DFT results

Substitutional S on the N site in beta-Si₃N₄ (N sublattice position coordinated by 3 Si atoms, mean separation 1.74 Å, total spin magnetization 1 μB (charge state -2), 0 μB (charge state -3), metastable state of the -3 defect) was studied in HISS (remark: it has rearranged away from the named sites; one charge is never the lowest (negative U); such values missed their lab check), where its vertical emission energy for recombination of a conduction band electron with the defect in charge state -2 equals 0.32 eV, its vertical photoionisation energy for electron release from charge state -3 equals 2.59 eV, its classical (Franck-Condon) emission energy for radiative hole capture at charge -3 equals 4.04 eV and its vertical optical transition energy for hole ionization at q = -2 equals 6.31 eV.

Within harmonic transition-state theory on r²SCAN+rVV10//rev-vdW-DF2, the reaction Cu(acac)2* → Cu(acac)* + acac* on Al-terminated θ-CuAl2(001) precovered with 5.5 CH3 per nm² (1.83 nm² cell, acac: acetylacetonate) (remark: the same calculation in rev-vdW-DF2 missed its lab check on clean surfaces' barriers; a bond is so stretched that an adsorbate may be little more than its pieces; the layer rearranges into a higher form than its reference, and a lower one may exist; the saddle has no imaginary mode on a rigid slab; the surface itself rearranges; may be too fast, as any rise to the separated fragments isn't counted) is found to have a 200 °C forward rate constant, log10(k/s⁻¹) of 7.8, a 300 °C forward rate constant, log10(k/s⁻¹) of 8.7 and a 400 °C forward rate constant, log10(k/s⁻¹) of 9.3.

An O atom (bonded to 1 In and 3 Ga; 3.99 Å from the defect) at interstitial H (charge -1; as H on metal; nearest metals Ga at 1.7 Å, In at 2.3 Å, Ga at 2.5 Å, Ga at 2.6 Å and Zn at 3.1 Å) in a-InGaZnO₄ obtained at a quenching rate of 270 K ps⁻¹ was studied in LAK on r²SCAN geometries (remark: such values missed their lab check; a learned potential made the glass; usually not the lowest form at this charge), where its ¹⁷O quadrupole coupling constant (C_Q) equals -1.33 MHz.

the Σ21 (4-21)[11-2] symmetric tilt grain boundary in fcc Rh was studied in r²SCAN + Landauer transport (remark: this method missed its lab check), where its areal resistance equals 0.316 fΩ m², its mean electron reflection probability equals 42.6 % and its G/A (Landauer) equals 1.347 ×10¹⁵ S/m².

F hopping between interstitial positions in diamond cubic Si [Fd3̄m, No. 227] (path: the lowest for long-range travel, charge -1) was studied in r2SCAN meta-GGA (remark: this method missed its lab check), where its lowest principal value of the elastic dipole difference, saddle point minus orientation-averaged ground state (positive = expansive) equals -7.1 eV, its middle eigenvalue of ΔP = P_saddle − ⟨P_ground state⟩, with ⟨ ⟩ the average over orientations (positive for lattice expansion) equals 4.0 eV and its maximum eigenvalue of the elastic dipole difference P_saddle − ⟨Pgs⟩, with ⟨ ⟩ the average over orientations (positive = expansive) equals 4.0 eV.

The reaction O-H* + Si(nPr)(OMe)3 → O-Si(nPr)(OMe)2* + MeOH (Si(nPr)(OMe)3 = trimethoxy(propyl)silane) on a-HfO₂ with a surface OH coverage of 6.7 per nm² (A = 1.19 nm², P = 10 Pa) was studied in transition-state theory on optB88-vdW//r²SCAN+rVV10 (remark: r2SCAN+rVV10 missed its lab check on sticking probabilities; one patch of a glass that a learned potential made; other bonds change too), where its log10 kr (reverse reaction, kr in s⁻¹) at 250 °C equals 3.9.

Within ωB97M-V//ωB97X-D3(BJ), the gas-phase dissociative electron attachment e⁻ + AlF3(NHMe2) → AlF2(NHMe2)⁻ (as loosely held pieces) + F (remark: not checked against measurements) is found to have a minimum energy thermochemically required for the reaction at 0 K of 6.11 eV.

Within r²SCAN + defect scattering theory, off-center N on the Si site in VSi₂ [P6₂22, No. 180] (remark: not checked against measurements; only the initial slope, as a whole at.% may add far less) is found to have an orientationally averaged specific residual resistivity (dilute limit) of 69.3 μΩ cm per at.%, a dilute-limit defect resistivity per at.% for current along a of 77.9 μΩ cm per at.% and a dilute-limit defect resistivity per at.% for current along c of 52.0 μΩ cm per at.%.

An O atom (neighbours Ga at 1.83 Å (which has 4 O), In at 2.11 Å (5 O), In at 2.14 Å (5 O)) in amorphous In-Ga-Zn-O (In:Ga:Zn = 4:2:3) (sample 2, generated by quenching, no defect introduced, smeared by 1 eV, energy axis anchored to the peak position measured for ZnO) was studied in LAK with a full core hole on r²SCAN geometries (remark: such values missed their lab check; a learned potential made the glass), where its leading-edge position of the O K-edge XAS at σ_abs = 0.25 Mb equals 531.63 eV, its O K-edge XAS centroid (528–548 eV) equals 538.03 eV, its position of the 1st of 2 absorption peaks at the O K edge equals 534.5 eV and its energy of the 2nd of 2 maxima in the oxygen K-edge X-ray absorption spectrum equals 538.5 eV.

Within scalar-relativistic r²SCAN, a two-atom system of uncharged Ga and Hf in free space (lowest electronic state found, head-on collision, vs. center-of-mass energy) (remark: not checked against measurements; lacks spin-orbit coupling, which matters here) is found to have a distance of closest approach r0 at E = 1 eV of 1.992 Å, a distance of closest approach r0 at E = 3 eV of 1.858 Å, a distance of closest approach r0 at E = 10 eV of 1.630 Å, a distance of closest approach r0 at E = 30 eV of 1.384 Å and a distance of closest approach r0 at E = 100 eV of 1.111 Å.

An O atom (bonded to H and C, and to Si of the surface) of intact adsorbed iPrOH on clean (010) face of orthorhombic NiSi (Pnma, shortest axis b) (surface coverage 0.89 nm⁻²) was studied in r²SCAN ΔSCF on r²SCAN+rVV10 geometries (remark: its lab check passed, but had no case like this; the thin slab distorts; the surface is metastable, as it has a lower form), where its BE(O 1s) relative to the Fermi edge with single-line experimental calibration equals 533.83 eV.

Within LAK on r²SCAN geometries, an O atom (neighbours Ga at 1.85 Å (which has 3 O), Ga at 1.86 Å (4 O), Zn at 1.99 Å (4 O); 2.88 Å from the defect) at an O vacancy (charge +1; the missing O was bonded to 1 In, 2 Ga and 1 Zn; nearest metals Ga at 1.8 Å, In at 2.4 Å, Ga at 2.4 Å, Zn at 2.4 Å and Ga at 3.5 Å) in amorphous In-Ga-Zn-O (In:Ga:Zn = 1:2:1) (remark: a learned potential made the glass; this form is never the stable one in HSE06) is found to have an atomic s spin population ρs in the PAW sphere of 0.006 electrons and a spin-up minus spin-down p occupancy of the atom's PAW sphere of 0.067 electrons.

Within r2SCAN meta-GGA, the threading mixed (a+c) dislocation in GaN [P63mc] (Burgers vector 1/3⟨11-23⟩, line along [0001], glide plane (1-100), lowest core structure found, dipole array with cores 17 Å apart) (remark: not checked against measurements; microscopy shows another core structure) is found to have a shortest Ga–N bond in the dislocation core of 1.84 Å and a largest Ga–N bond distance in the core region of 2.31 Å.

Within r2SCAN meta-GGA, oxygen vacancy in amorphous mixed Ga–Zn oxide, metal ratio Ga:Zn = 1:5 (simulation cell of 150 atoms, sample ID 2) (remark: a learned potential made the glass; not checked against measurements; the RPA puts such levels lower in energy; corrected for the glass's own relaxation) is found to have a (+2/0) charge transition level below the conduction band minimum, between the most stable site of each charge state of -0.18 eV.

SiMe3Cl adsorbed on amorphous SiO2 with 4.1 Si-CH3 per nm² (molecularly adsorbed at 0.69 per nm²) was studied in CCSD(T)-corrected RPA+rSE//r²SCAN+rVV10 (remark: not checked against measurements; one small patch, and a learned potential made the glass), where its adsorption energy (negative if bound) equals -0.41 eV.

the aqueous cleavage of the B-O bond of B(OH)2-OH by H2O2 (keeping its O-O bond) (3 additional explicit water molecules, 1 M etchant, associative mechanism) was studied in LC-ωPBE-D3(BJ)/SMD//B3LYP-D4 (remark: this method missed its lab check; in ωB97M-V/SMD it lies below a neighboring minimum, so is no barrier from that side), where its G_rel of the B–O bond-forming, H-transfer transition state TS1 (25 °C, zero at separated reactants) equals 59.8 kJ/mol and its free energy of the hydrogen-transfer transition state TS2 with respect to the isolated reactants at 25 °C equals 52.5 kJ/mol.

Within LC-ωPBE-D3(BJ)/SMD//B3LYP-D4, the aqueous cleavage of the Ge-Ge bond of GeH2(OH)-GeH3 (a cluster model of germanium) by OH⁻ (3 further explicit waters, etchant at 1 mol/L, associative path) (remark: this method missed its lab check; the change with temperature is unreliable; ωB97M-V's barriers for Ge and SiGe are far above those from measured etch rates) is found to have a per-bond log10 TST rate (rate in s⁻¹) for 1 M etchant at T = 80 °C of -1.6.

Within ωB97X-D3(BJ), the gas-phase abstraction ZnCl2 + CH3 → ZnCl + CH3Cl is found to have a Hirshfeld atomic charge of zinc in product 1 of 0.33 e, a length of the newly formed C–Cl bond in the second product of 1.77 Å, a C–Cl Mayer bond order in the second product (new bond) of 0.97 and a Hirshfeld charge at the C center of the second product of -0.08 e.

Within r²SCAN+rVV10, polar orthorhombic (Pca21) Hf₀.₅Zr₀.₅O₂ with Gd on 6.25% of the cation sites and compensating vacancies on 1.56% of the O sites ((111) layer biaxially strained by 0%, one Hf₁₅Zr₁₅Gd₂O₆₃ quasirandom cell, no configurational averaging) is found to have an effective coordination number of Gd of 6.4, an average bond length of Gd of 2.294 Å, an effective coordination number of Hf of 6.7, an average bond length of Hf of 2.132 Å, an effective coordination number of Zr of 6.6 and an average bond length of Zr of 2.142 Å.

Si–C bond oxidation by H₂SO₅ in aqueous solution for the SiF₃-CH₃ cluster model of low-k organosilicate glass (stepwise oxidation mechanism, with 3 additional explicit waters, etchant as a preformed complex at 1 M) was studied in ωB97M-V/SMD//B3LYP-D4 (remark: this method missed its lab check; in ωB97M-V/SMD it lies below a neighboring minimum, so is no barrier from that side), where its G_rel of the Si–O bond-forming, H-transfer transition state TS1 (25 °C, zero at separated reactants) equals 71.2 kJ/mol.

Within scalar-relativistic LDA, a two-atom system of uncharged Br and Ba in free space (lowest state found, E(AB) − E(A) − E(B)) (remark: not checked against measurements) is found to have a pair interaction energy at an interatomic distance of 0.7 Å of 944.9 eV, a pair interaction energy at an interatomic distance of 0.8 Å of 572.1 eV, a pair interaction energy at an interatomic distance of 0.9 Å of 362.7 eV, a pair interaction energy at an interatomic distance of 1 Å of 240.6 eV, a pair interaction energy at an interatomic distance of 1.1 Å of 164.3 eV and a pair interaction energy at an interatomic distance of 1.2 Å of 113.2 eV.

BuPO3H2 adsorbed on bare Ru(0001) (molecularly adsorbed at 0.63 per nm²) was studied in vdW-DF2 (remark: the same calculation in r2SCAN+rVV10 missed its lab check), where its adsorption energy (negative if bound) equals -1.16 eV.

Within LAK on r²SCAN geometries, a Zn atom (bonded to 4 O; 2.96 Å from the defect) at interstitial H (charge +1; as a hydroxyl; nearest metals Zn at 2.4 Å, In at 2.7 Å, Ga at 2.8 Å, In at 2.8 Å and Zn at 3.0 Å) in amorphous In-Ga-Zn oxide (In:Ga:Zn = 5:1:3) (remark: such values missed their lab check; a learned potential made the glass) is found to have a ⁶⁷Zn C_Q of 17.7 MHz.

Within HSE06 (relaxed in HSE06), an interstitial O₂ molecule in a-InGaO with In:Ga = 3:1 (void-edge site that at charge 0 holds triplet O₂ bound end-on to In, O–In = 2.64 Å, distal O not bonded to a metal) (remark: a learned potential made the glass; not checked against measurements, and a related check on crystals missed; one site in one model) is found to have an Ec − ε(0/2−) of 0.37 eV, an Ec − ε(0/−) of 0.56 eV and an Ec − ε(−/2−) of 0.19 eV.